Simulation summary

At the r²SCAN+rVV10 level, NiPS3 (C2/m) shows an rms displacement of S along the a axis at 298 K of 0.085 Å, a root-mean-square displacement of sulfur atoms along b at 298 K of 0.085 Å and an rms thermal displacement of S atoms parallel to c at 298 K of 0.106 Å.
At the r²SCAN+rVV10 level, Cs2GeSe4 (C2/m) shows an rms displacement of Se along the a axis at 298 K of 0.146 Å, a root-mean-square displacement of selenium atoms along b at 298 K of 0.170 Å and an rms thermal displacement of Se atoms parallel to c at 298 K of 0.150 Å.
According to r²SCAN+U, CrTiAsO6 (P-31c) has an rms thermal displacement of Cr atoms parallel to c at 298 K of 0.054 Å, an rms displacement of Cr perpendicular to c at 298 K of 0.055 Å, an rms thermal displacement of Ti atoms parallel to c at 298 K of 0.077 Å, an rms displacement of Ti perpendicular to c at 298 K of 0.055 Å, an rms thermal displacement of As atoms parallel to c at 298 K of 0.058 Å and an rms displacement of As perpendicular to c at 298 K of 0.050 Å.
According to r²SCAN+rVV10, BaSr2S3 (Immm) has an rms displacement of Ba along the a axis at 298 K of 0.095 Å, a root-mean-square displacement of barium atoms along b at 298 K of 0.089 Å, an rms thermal displacement of Ba atoms parallel to c at 298 K of 0.095 Å, an rms displacement of Sr along the a axis at 298 K of 0.094 Å, a root-mean-square displacement of strontium atoms along b at 298 K of 0.099 Å and an rms thermal displacement of Sr atoms parallel to c at 298 K of 0.093 Å.
At the r²SCAN+rVV10 level, Hg3ZrS2Cl6 (P2_1/c) shows an rms displacement of S along the a axis at 298 K of 0.149 Å, a root-mean-square displacement of sulfur atoms along b at 298 K of 0.133 Å, an rms thermal displacement of S atoms parallel to c at 298 K of 0.137 Å, an rms displacement of Cl along the a axis at 298 K of 0.163 Å, a root-mean-square displacement of chlorine atoms along b at 298 K of 0.173 Å and an rms thermal displacement of Cl atoms parallel to c at 298 K of 0.160 Å.
According to r2SCAN, Na2Zn2Si2O7 (Ama2) has an rms displacement of Na along the a axis at 298 K of 0.115 Å, a root-mean-square displacement of sodium atoms along b at 298 K of 0.139 Å, an rms thermal displacement of Na atoms parallel to c at 298 K of 0.114 Å, an rms displacement of Zn along the a axis at 298 K of 0.092 Å, a root-mean-square displacement of zinc atoms along b at 298 K of 0.085 Å and an rms thermal displacement of Zn atoms parallel to c at 298 K of 0.085 Å.
According to r²SCAN+rVV10, MgAl2Se2S2 (R-3m) has an rms thermal displacement of Mg atoms parallel to c at 298 K of 0.122 Å, an rms displacement of Mg perpendicular to c at 298 K of 0.106 Å, an rms thermal displacement of Al atoms parallel to c at 298 K of 0.103 Å, an rms displacement of Al perpendicular to c at 298 K of 0.096 Å, an rms thermal displacement of Se atoms parallel to c at 298 K of 0.105 Å and an rms displacement of Se perpendicular to c at 298 K of 0.091 Å.
At the r2SCAN level, NaAlH4 (sodium aluminum hydride) (I4_1/a) shows an rms thermal displacement of Na atoms parallel to c at 298 K of 0.151 Å, an rms displacement of Na perpendicular to c at 298 K of 0.157 Å, an rms thermal displacement of Al atoms parallel to c at 298 K of 0.139 Å, an rms displacement of Al perpendicular to c at 298 K of 0.120 Å, an rms thermal displacement of H atoms parallel to c at 298 K of 0.190 Å and an rms displacement of H perpendicular to c at 298 K of 0.184 Å.
At the r2SCAN level, LaIr2B2C (I4/mmm) shows an rms thermal displacement of La atoms parallel to c at 298 K of 0.075 Å, an rms displacement of La perpendicular to c at 298 K of 0.070 Å, an rms thermal displacement of Ir atoms parallel to c at 298 K of 0.059 Å, an rms displacement of Ir perpendicular to c at 298 K of 0.056 Å, an rms thermal displacement of B atoms parallel to c at 298 K of 0.068 Å and an rms displacement of B perpendicular to c at 298 K of 0.078 Å.
According to r²SCAN+rVV10, GeO (germanium monoxide) (Pca2_1) has an rms displacement of Ge along the a axis at 298 K of 0.102 Å, a root-mean-square displacement of germanium atoms along b at 298 K of 0.114 Å, an rms thermal displacement of Ge atoms parallel to c at 298 K of 0.094 Å, an rms displacement of O along the a axis at 298 K of 0.100 Å, a root-mean-square displacement of oxygen atoms along b at 298 K of 0.136 Å and an rms thermal displacement of O atoms parallel to c at 298 K of 0.091 Å.
At the r²SCAN+rVV10 level, BaSr2Sb2 (P-3m1) shows an rms thermal displacement of Ba atoms parallel to c at 298 K of 0.126 Å, an rms displacement of Ba perpendicular to c at 298 K of 0.133 Å, an rms thermal displacement of Sr atoms parallel to c at 298 K of 0.154 Å, an rms displacement of Sr perpendicular to c at 298 K of 0.119 Å, an rms thermal displacement of Sb atoms parallel to c at 298 K of 0.140 Å and an rms displacement of Sb perpendicular to c at 298 K of 0.116 Å.
According to r2SCAN, AgCu2PS4 (Pmn2_1) has an rms displacement of P along the a axis at 298 K of 0.086 Å, a root-mean-square displacement of phosphorus atoms along b at 298 K of 0.085 Å, an rms thermal displacement of P atoms parallel to c at 298 K of 0.082 Å, an rms displacement of S along the a axis at 298 K of 0.099 Å, a root-mean-square displacement of sulfur atoms along b at 298 K of 0.106 Å and an rms thermal displacement of S atoms parallel to c at 298 K of 0.096 Å.
At the r2SCAN level, betaII-lithium zinc silicate shows an rms displacement of Si along the a axis at 298 K of 0.063 Å, a root-mean-square displacement of silicon atoms along b at 298 K of 0.067 Å, an rms thermal displacement of Si atoms parallel to c at 298 K of 0.067 Å, an rms displacement of O along the a axis at 298 K of 0.078 Å, a root-mean-square displacement of oxygen atoms along b at 298 K of 0.079 Å and an rms thermal displacement of O atoms parallel to c at 298 K of 0.081 Å.
According to r2SCAN, KNH2SO3 (potassium sulphamate) (Pbcm) has an rms displacement of O along the a axis at 298 K of 0.169 Å, a root-mean-square displacement of oxygen atoms along b at 298 K of 0.157 Å and an rms thermal displacement of O atoms parallel to c at 298 K of 0.151 Å.
At the r2SCAN level, BaBe2(BO3)2 (Fddd) shows an rms displacement of B along the a axis at 298 K of 0.088 Å, a root-mean-square displacement of boron atoms along b at 298 K of 0.073 Å, an rms thermal displacement of B atoms parallel to c at 298 K of 0.073 Å, an rms displacement of O along the a axis at 298 K of 0.117 Å, a root-mean-square displacement of oxygen atoms along b at 298 K of 0.083 Å and an rms thermal displacement of O atoms parallel to c at 298 K of 0.081 Å.
According to r2SCAN, LiSrN (P4_2/mmc) has an rms thermal displacement of Li atoms parallel to c at 298 K of 0.139 Å, an rms displacement of Li perpendicular to c at 298 K of 0.110 Å, an rms thermal displacement of Sr atoms parallel to c at 298 K of 0.083 Å, an rms displacement of Sr perpendicular to c at 298 K of 0.094 Å, an rms thermal displacement of N atoms parallel to c at 298 K of 0.107 Å and an rms displacement of N perpendicular to c at 298 K of 0.098 Å.
According to r2SCAN, TbWB4 (Pbam) has an rms displacement of B along the a axis at 298 K of 0.058 Å, a root-mean-square displacement of boron atoms along b at 298 K of 0.058 Å and an rms thermal displacement of B atoms parallel to c at 298 K of 0.063 Å.
According to r2SCAN, MgSi(BO3)2 (R-3) has an rms thermal displacement of Mg atoms parallel to c at 298 K of 0.069 Å, an rms displacement of Mg perpendicular to c at 298 K of 0.070 Å, an rms thermal displacement of Si atoms parallel to c at 298 K of 0.057 Å, an rms displacement of Si perpendicular to c at 298 K of 0.050 Å, an rms thermal displacement of B atoms parallel to c at 298 K of 0.068 Å and an rms displacement of B perpendicular to c at 298 K of 0.055 Å.
At the r2SCAN level, SrSbF5 (Pbcm) shows an rms displacement of Sr along the a axis at 298 K of 0.097 Å, a root-mean-square displacement of strontium atoms along b at 298 K of 0.097 Å, an rms thermal displacement of Sr atoms parallel to c at 298 K of 0.109 Å, an rms displacement of Sb along the a axis at 298 K of 0.110 Å, a root-mean-square displacement of antimony atoms along b at 298 K of 0.112 Å and an rms thermal displacement of Sb atoms parallel to c at 298 K of 0.086 Å.
According to r²SCAN+rVV10, KEu2I5 (P2_1/c) has an rms displacement of I along the a axis at 298 K of 0.144 Å, a root-mean-square displacement of iodine atoms along b at 298 K of 0.140 Å and an rms thermal displacement of I atoms parallel to c at 298 K of 0.151 Å.
According to r2SCAN, CoSF (P2/m) has an rms displacement of Co along the a axis at 298 K of 0.084 Å, a root-mean-square displacement of cobalt atoms along b at 298 K of 0.070 Å, an rms thermal displacement of Co atoms parallel to c at 298 K of 0.080 Å, an rms displacement of S along the a axis at 298 K of 0.070 Å, a root-mean-square displacement of sulfur atoms along b at 298 K of 0.069 Å and an rms thermal displacement of S atoms parallel to c at 298 K of 0.076 Å.
At the r²SCAN+U level, Ba2Fe(BO3)2 (P-1) shows an rms displacement of B along the a axis at 298 K of 0.078 Å, a root-mean-square displacement of boron atoms along b at 298 K of 0.081 Å, an rms thermal displacement of B atoms parallel to c at 298 K of 0.091 Å, an rms displacement of O along the a axis at 298 K of 0.085 Å, a root-mean-square displacement of oxygen atoms along b at 298 K of 0.088 Å and an rms thermal displacement of O atoms parallel to c at 298 K of 0.125 Å.
According to r2SCAN, CdP2O6 (C2/c) has an rms displacement of Cd along the a axis at 298 K of 0.098 Å, a root-mean-square displacement of cadmium atoms along b at 298 K of 0.097 Å, an rms thermal displacement of Cd atoms parallel to c at 298 K of 0.099 Å, an rms displacement of P along the a axis at 298 K of 0.093 Å, a root-mean-square displacement of phosphorus atoms along b at 298 K of 0.090 Å and an rms thermal displacement of P atoms parallel to c at 298 K of 0.100 Å.
According to r2SCAN, CaNiSi2 (Cmcm) has an rms displacement of Ca along the a axis at 298 K of 0.078 Å, a root-mean-square displacement of calcium atoms along b at 298 K of 0.086 Å, an rms thermal displacement of Ca atoms parallel to c at 298 K of 0.079 Å, an rms displacement of Ni along the a axis at 298 K of 0.080 Å, a root-mean-square displacement of nickel atoms along b at 298 K of 0.080 Å and an rms thermal displacement of Ni atoms parallel to c at 298 K of 0.076 Å.
At the r²SCAN+rVV10 level, CaBi2 (Cmcm) shows an rms displacement of Ca along the a axis at 298 K of 0.119 Å, a root-mean-square displacement of calcium atoms along b at 298 K of 0.127 Å, an rms thermal displacement of Ca atoms parallel to c at 298 K of 0.127 Å, an rms displacement of Bi along the a axis at 298 K of 0.113 Å, a root-mean-square displacement of bismuth atoms along b at 298 K of 0.129 Å and an rms thermal displacement of Bi atoms parallel to c at 298 K of 0.111 Å.
According to r2SCAN, NaP4N7 (C2/c) has an rms displacement of N along the a axis at 298 K of 0.076 Å, a root-mean-square displacement of nitrogen atoms along b at 298 K of 0.071 Å and an rms thermal displacement of N atoms parallel to c at 298 K of 0.066 Å.
At the r²SCAN+rVV10 level, Cs2BaThS4 (P2/m) shows an rms displacement of Cs along the a axis at 298 K of 0.169 Å, a root-mean-square displacement of cesium atoms along b at 298 K of 0.151 Å, an rms thermal displacement of Cs atoms parallel to c at 298 K of 0.141 Å, an rms displacement of Ba along the a axis at 298 K of 0.092 Å, a root-mean-square displacement of barium atoms along b at 298 K of 0.095 Å and an rms thermal displacement of Ba atoms parallel to c at 298 K of 0.122 Å.
According to r2SCAN, Mn3GaVSe8 (R3m) has an rms thermal displacement of Mn atoms parallel to c at 298 K of 0.114 Å, an rms displacement of Mn perpendicular to c at 298 K of 0.105 Å, an rms thermal displacement of Ga atoms parallel to c at 298 K of 0.098 Å, an rms displacement of Ga perpendicular to c at 298 K of 0.109 Å, an rms thermal displacement of V atoms parallel to c at 298 K of 0.098 Å and an rms displacement of V perpendicular to c at 298 K of 0.146 Å.
At the r²SCAN+rVV10 level, HfGeTe4 (Cmc2_1) shows an rms displacement of Te along the a axis at 298 K of 0.102 Å, a root-mean-square displacement of tellurium atoms along b at 298 K of 0.110 Å and an rms thermal displacement of Te atoms parallel to c at 298 K of 0.103 Å.
At the r2SCAN level, Ba4Mg(CN2)4F2 (P2_1/c) shows an rms displacement of Ba along the a axis at 298 K of 0.094 Å, a root-mean-square displacement of barium atoms along b at 298 K of 0.099 Å, an rms thermal displacement of Ba atoms parallel to c at 298 K of 0.099 Å, an rms displacement of Mg along the a axis at 298 K of 0.099 Å, a root-mean-square displacement of magnesium atoms along b at 298 K of 0.094 Å and an rms thermal displacement of Mg atoms parallel to c at 298 K of 0.093 Å.
At the r2SCAN level, CaZn2WN4 (Pmn2_1) shows an rms displacement of Ca along the a axis at 298 K of 0.076 Å, a root-mean-square displacement of calcium atoms along b at 298 K of 0.104 Å, an rms thermal displacement of Ca atoms parallel to c at 298 K of 0.104 Å, an rms displacement of Zn along the a axis at 298 K of 0.084 Å, a root-mean-square displacement of zinc atoms along b at 298 K of 0.083 Å and an rms thermal displacement of Zn atoms parallel to c at 298 K of 0.083 Å.
According to r²SCAN+U, Na2NiV2O4F6·2H2O (P2_1/c) has an rms displacement of H along the a axis at 298 K of 0.207 Å, a root-mean-square displacement of hydrogen atoms along b at 298 K of 0.260 Å, an rms thermal displacement of H atoms parallel to c at 298 K of 0.186 Å, an rms displacement of F along the a axis at 298 K of 0.117 Å, a root-mean-square displacement of fluorine atoms along b at 298 K of 0.119 Å and an rms thermal displacement of F atoms parallel to c at 298 K of 0.107 Å.